Calculated properties

- Mg₂PtGa₃ (space group Cmcm): r2SCAN meta-GGA ΔH_f -0.40 eV per atom
- HfFe6Si4P2 (space group Immm): r2SCAN meta-GGA theoretical density 7.21 g cm⁻³, atomization energy per atom 4.91 eV per atom, electronic density of states at the Fermi level N(E_F) 0.397 per eV per atom
- Ba₃Ge₄ (space group P4̄m2): r²SCAN+rVV10 modulus of rigidity 18 GPa, Young's modulus (Y) 45 GPa
- AcIrSe3 (space group Pnma), elements: metals: r2SCAN meta-GGA formation energy E_f of the most favorable swap defect between two different elements 3.74 eV
- RbSiF₅ (space group P2₁/c), (110)-oriented surface: r²SCAN+rVV10 E_surf 0.29 J/m2
- Sn₄Se₉ (space group P3̄m1): r²SCAN+rVV10 theoretical density 5.83 g cm⁻³, energy relative to competing phases 140 meV atom⁻¹, atomization energy per atom 3.21 eV per atom, electronic density of states at the Fermi level N(E_F) 0.28 per eV per atom
- Zn₂Sc₃In₅Sn₂O₁₈ (space group P1̄): r2SCAN meta-GGA modulus of rigidity 58 GPa, Young's modulus (Y) 153 GPa
- Rb₈Hg₄InSn₂VTe₁₆ (space group P4̄2m), copper interstitial defect (Cuᵢ): r²SCAN+rVV10 binding energy of a single interstitial Cu atom 0.20 eV, relaxation volume Ω_rel of an interstitial copper atom 14.0 Å3, change in total magnetic moment of the cell on adding one Cu atom 1 μ_B
- rock-salt YP (space group Fm-3m), (100) surface, slab: large: the study of adsorption in HSE06 (starting from r²SCAN's structures) hydrogen adsorption energy calculated with the HSE06 hybrid functional 0.50 eV
- MnTiN2 (space group Pna21), (110) surface: r2SCAN meta-GGA (remark: may be polar) E_surf 1.67 J/m2
- Sc₂BiSb (space group P4/mmm): r2SCAN meta-GGA ΔH_f -0.98 eV per atom
- NaAgNi2V2O8 (space group P-1), (001) surface, slab: large: the study of adsorption in HSE06 (starting from r²SCAN+rVV10's structures) CO adsorption energy (HSE06) -0.77 eV